First-principles data

* SrCaPb6 (P4/mmm, tetragonal): PBEsol (remark: doubtful: it includes the strain energy of another functional's geometry) energy of mixing from SrPb3 and CaPb3 in the Pm-3m structure 0.4 meV/atom